Calculated properties

Crystal & Space group & Theory & Result \\
\hline
Na$_2$CdTe$_2$ & Ibam & r2SCAN+rVV10 & net magnetic moment μ 0.00 μB/atom \\
BeB2O4 & Pna21 & G0W0@r2SCAN, before the exciton & calculated G0W0 band gap without excitonic effects 11.90 eV \\
Na$_2$Cd$_2$ZrO$_5$ & P-1 & G0W0 with the Wannier-Mott model (from r2SCAN) & lowest zero-momentum exciton energy E$_X$ (G0W0/BSE) 3.52 eV \\
Co6InN3 & Cmmm & r2SCAN & atomic volume 17.4 Å3/atom \\